Computed values

Q: What does RPBE//rev-vdW-DF2 give for the reaction RhCl(CO)2* + O* → RhCl(CO)* + CO2* on Rh(111) precovered with 9.9 O per nm² (cell cross-section 1.01 nm^2) (remark: the layer rearranges into a higher form than its reference, and a lower one may exist; the search may have missed a lower arrangement of the layer; the barrier may be too low, as DFT didn't follow the whole path; DFT didn't follow the whole path)?
A: The activation barrier with respect to the separately adsorbed reactants is 1.41 eV.